Compound	Symmetry	measured	Theory	ΔH$_f$ [eV per atom]
rock-salt lutetium monotelluride	Fm-3m	-	r²SCAN+D4	-1.29
MgGeSi$_2$P$_4$	I-4	-	PBE	-0.16
cristobalite-type aluminium phosphate	I-4	AlPO4 (phase not stated): formation enthalpy = -2.9949 eV/atom (single crystal, 298 K)	r2SCAN	-2.85
YbZrWO$_6$	P4mm	-	r2SCAN	-3.04